Calculated properties

| formula | symmetry | case | method | remark | result |
|---|---|---|---|---|---|
| SiC | P6$_{3}$mc | chlorine replacing carbon at the silicon-core 90° Shockley partial basal dislocation, 4H polytype, Burgers vector 1/3⟨1-100⟩, line along ⟨11-20⟩, glide plane (0001), core structure: glide set, with the double-period reconstruction, one defect per 12.3 Å of line | HSE06 on r2SCAN geometries | the same calculation in r2SCAN missed its lab check in Si | E$_{b}$ to the dislocation (q = +3, E$_{b}$ > 0 attractive) 1.45 eV; E$_{b}$ to the dislocation (q = +2, E$_{b}$ > 0 attractive) 1.51 eV; E$_{b}$ to the dislocation (q = +1, E$_{b}$ > 0 attractive) 1.78 eV; E$_{b}$ to the dislocation (q = 0, E$_{b}$ > 0 attractive) 1.76 eV; E$_{b}$ to the dislocation (q = -1, E$_{b}$ > 0 attractive) 1.92 eV |
| Si | Fd$\bar{3}$m | substitutional Mn on the Si site at the Lomer dislocation core, Burgers vector 1/2⟨110⟩, line along ⟨110⟩, glide plane (001), core structure: 5/7 ring, one defect per 15.4 Å of line | r2SCAN | this method missed its lab check; may be much too strong, as the cell's other dislocations add to the shear; the crystal between the cell's cores is strongly sheared | binding energy to the dislocation (positive = attractive) for a mid-gap Fermi level, charge state -1 at the core and 0 in the bulk 1.28 eV; E$_{b}$ to the dislocation (q = 0, E$_{b}$ > 0 attractive) 1.08 eV; E$_{b}$ to the dislocation (q = -1, E$_{b}$ > 0 attractive) 1.40 eV |
| GaAs | F-43m | Au on Ga's site at the As core of the Lomer edge dislocation, Burgers vector 1/2⟨110⟩, line along ⟨110⟩, glide plane (001), core structure: 5/7 ring, one defect per 16.0 Å of line | HSE06 on r2SCAN geometries | the same calculation in r2SCAN missed its lab check in Si; includes the potential of a charged line, which depends on the cell; the crystal between the cell's cores is strongly sheared | defect–dislocation binding energy at E$_{F}$ = E$_{V}$ + 0.28 eV, positive for attraction 1.31 eV; defect–dislocation binding energy at E$_{F}$ = E$_{V}$ + 0.69 eV, positive for attraction 1.80 eV |
| Ge | Fd$\bar{3}$m | substitutional Au on the Ge site at a perfect screw dislocation, Burgers vector 1/2⟨110⟩, line along ⟨110⟩, core structure: glide set, reconstructed with a double period, one defect per 16.1 Å of line | HSE06 on r2SCAN geometries | the same calculation in r2SCAN missed its lab check in Si; an electronic state is unsure | E$_{b}$ to the dislocation (q = -1, E$_{b}$ > 0 attractive) 1.53 eV; E$_{b}$ to the dislocation (q = 0, E$_{b}$ > 0 attractive) 1.51 eV |
| GaN | P6$_{3}$mc | substitutional Cu on the Ga site at a pure-screw threading dislocation (b = c), b = [0001], u = [0001], lowest-energy core of those found, linear defect density 1/(10.4 Å) | r2SCAN | this method missed its lab check in Si | binding energy to the dislocation (positive = attractive) for a mid-gap Fermi level, charge state +1 at the core and -1 in the bulk 3.30 eV; E$_{b}$ to the dislocation (q = +1, E$_{b}$ > 0 attractive) 4.56 eV; E$_{b}$ to the dislocation (q = 0, E$_{b}$ > 0 attractive) 3.47 eV; E$_{b}$ to the dislocation (q = -1, E$_{b}$ > 0 attractive) 1.99 eV; E$_{b}$ to the dislocation (q = -2, E$_{b}$ > 0 attractive) 2.25 eV |